Crystal; Symmetry; Method; Formation energy [eV per atom]
Ir5Sn4Po2; P-3m1; r2SCAN meta-GGA; -0.2
MoIrPd; P2/m, monoclinic; r2SCAN meta-GGA; -0.2
zinc metaborate; I4̄, tetragonal; HSE06 hybrid DFT; -2.2
Hf₂GeSb; Cmcm, orthorhombic; r2SCAN meta-GGA; -0.6
VSiO₃; R3̄, rhombohedral; r²SCAN+U; -2.7
Ca3Sn2As2Se2; P-3m1; r²SCAN+rVV10; -1.4
CuVO₃; R3c, rhombohedral; r²SCAN+U; -1.7
Ba₄Au₃Ge₂₀; Pm3̄n, cubic; r²SCAN+rVV10; -0.4